First-principles data

| Crystal | Symmetry | System | Theory | Remark | D(E) averaged from about 0.4 eV below to about 0.4 eV above EF [states/eV per atom] |
|---|---|---|---|---|---|
| BaPd₂As₂ | P2/m | - | PBE | - | 0.455 |
| ordered SnPtS₀.₅Se₃.₅ | P3m1 | neutral selenium self-interstitial, supercell size: 36 atoms | vdW-DF-cx | - | 0.283 |
| HfSn3Te6S2 | - | sheet | optB88-vdW | - | 0.344 |
| Ba₃ZrRu₂O₉ | P6₃/mmc | neutral vacant oxygen site (next to 2 Ru), supercell size: 30 atoms | PBEsol | - | 0.459 |
| Sr₂NbTiO₆ | P4/mmm | - | PBEsol | - | 0.192 |
| ordered Al₀.₇₅In₀.₂₅ | I4/mmm | - | r2SCAN+D3(BJ) | - | 0.385 |
| TaWS3Te | P3m1 | - | rev-vdW-DF2 | doubtful | 0.393 |
| rock-salt ThN | Fm-3m | Cl substituting for N, 1 in 16 | r2SCAN+SOC | - | 0.419 |
| Sn₂WCrS₈ | Pmm2 | - | r²SCAN | - | 0.376 |
| PbSiGe₂ | P4̄m2 | antimony-for-silicon substitution, 1 out of 8 | r²SCAN | - | 0.148 |
| Ti₃NbCN₃ | R3m | neutral vacant titanium site (site 3 of 3), supercell size: 32 atoms | PBEsol | - | 0.341 |
| Ge₃Si₂C | P3m1 | - | r²SCAN | - | 0.112 |